Computed values

| Crystal | Space group | System | experiment | Functional | Remark | Result |
|---|---|---|---|---|---|---|
| La4RuAu3 | Pm | (100) surface, ending in LaAu over Au | - | r²SCAN | - | E_vac − EF 2.69 eV |
| defect spinel Zn2Ti3O8 | - | dysprosium-for-zinc substitution, under the most favorable growth conditions for the defect | - | r2SCAN with HSE06 band edges | further charges may be stable | formation energy (EF = Eg/2) -0.03 eV |
| Ag3FeF8 | P1 | (100) surface plane, top layer F, then 3 F | - | r²SCAN | - | E_vac − EF 8.11 eV |
| brannerite-type MgV2O6 | C2/m | O vacancy, site 4i at 0.35 0 0.89 | - | r2SCAN with HSE06 band edges | further charges may be stable | PL band width W(300 K) for hole capture by the +1 state 0.57 eV |
| BaMn4O8 | I4/m | (110) surface plane, top layer half a layer of O, then half a layer of Ba, half a layer of O and Mn | - | r²SCAN | - | surface formation energy 1.39 J/m2 |
| Si2NCl5 | P21/c | (010) surface plane, top layer Cl, then Cl and Cl, from the bulk band edges | - | r2SCAN+rVV10 | - | conduction band minimum below the vacuum level 1.86 eV |
| Gd(NO3)(OH)2 | P21 | (100) surface, ending in 2 O over H | - | r2SCAN+rVV10 | - | surface formation energy 0.50 J/m2 |
| wurtzite InSb | - | (21-30) surface plane, top layer InSb, then InSb | - | r2SCAN+rVV10 | - | shift of the outer In atoms toward the vacuum, relative to the slab midplane -0.67 Å; shift of the outer Sb atoms toward the vacuum, relative to the slab midplane 0.24 Å |
| L21 TmAu2In | - | (111) surface plane, top layer half a layer of In, then Au | - | r²SCAN | - | shift of the outer In atoms toward the vacuum, relative to the slab midplane -0.21 Å |
| WSeS | P-6m2 | niobium-for-tungsten substitution, 1a (0, 0, 0) | - | r2SCAN+rVV10 with HSE06 band edges | further charges may be stable | (-/0) level relative to the valence band maximum 0.09 eV; (-/0) level's depth below the conduction band minimum 1.09 eV |
| Bi3VO7 | P-1 | (001) surface plane, top layer Bi, then O | - | r²SCAN | - | shift of the outer Bi atoms toward the vacuum, relative to the slab midplane -0.36 Å |
| Ga2SbP | I-42d | P vacancy | - | r2SCAN with HSE06 band edges | - | (-/+) level relative to the valence band maximum 0.42 eV; (-/+) level's depth below the conduction band minimum 1.18 eV; (2-/-) level relative to the valence band maximum 1.41 eV; (2-/-) level's depth below the conduction band minimum 0.19 eV; (3-/2-) level relative to the valence band maximum 1.47 eV; (3-/2-) level's depth below the conduction band minimum 0.13 eV |
| BaGe2F6 | C2/c | (11-1) surface, ending in F over F (out of GeF), Ge (out of GeF) and F | - | r²SCAN | - | shift of the outer F atoms toward the vacuum, relative to the slab midplane -1.00 Å |
| Mg2Ti3O8 | C2/m | (31-1) surface plane, top layer O, then O and TiO | - | r²SCAN | - | theoretical energy gap at the surface 2.94 eV |
| rock-salt CaO | Fm-3m | (100) surface, ending in CaO over CaO, from the bulk band edges | CaO (Fm-3m): electron affinity 1 eV | r²SCAN | - | conduction band minimum below the vacuum level 0.20 eV |
| wurtzite ZnO | P63mc | aluminum-for-zinc substitution adjacent to a sodium-for-zinc substitution | - | HSE06 | a level of Na_Zn may be missing | E_bind for Fermi energy at the valence band edge (positive means attraction) 0.60 eV; E_bind for Fermi energy at mid-gap (positive means attraction) 0.60 eV; E_bind for Fermi energy at the conduction band edge (positive means attraction) 0.60 eV; E_bind for neutral pair from neutral constituents (positive means attraction) 3.13 eV |
| Hg0.633Ge0.367Te | F-43m | random alloy | - | r2SCAN+rVV10 | The cell didn't keep the structure that is given, since its atoms moved up to 1.7 Å from their sites and it was strained by 25%, so its values are those of a distorted form | cell volume per atom 31.8 A^3/atom |
| Ga2Te5 | I4/m | nitrogen-for-tellurium substitution, 8h position, fractional coordinates 0.19, 0.33, 0 | - | r2SCAN+rVV10 with HSE06 band edges | - | (-/0) level relative to the valence band maximum 0.01 eV; (-/0) level's depth below the conduction band minimum 1.50 eV |
| Ti2Se2S | R-3m | - | - | r2SCAN+rVV10 | - | layer strain upon isolation from the bulk 0.0 %; interlayer d-spacing of the bulk 8.88 Å; minimum interatomic separation between neighbouring layers 3.66 Å |
| triclinic Ca5(AsO4)3F apatite | - | (100) surface plane, top layer half a layer of Ca, then O, from the bulk band edges | - | r²SCAN | - | conduction band minimum below the vacuum level 1.75 eV |
| HgRh2Se4 | Fd-3m | rhodium-on-mercury antisite defect, under the most favorable growth conditions for the defect | - | r2SCAN with HSE06 band edges | - | formation energy (EF = Eg/2) 0.96 eV |
| Ag2Zn2F7 | Fd-3m | (111) surface plane, top layer 3 F, then F | - | r²SCAN | - | E_vac − EF 7.80 eV |
| ScNi | Pm-3m | (111) surface plane, top layer Sc, then Ni and, on the other side, top layer Ni, then Sc | - | r²SCAN | - | surface energy averaged over both terminations 1.69 J/m2; mean tensile surface stress τ (in-plane average) 1.8 N/m |
| EuNi2P4 | Fddd | (001) surface plane, top layer Eu, then 2 P | - | r²SCAN | - | E_vac − EF 2.74 eV |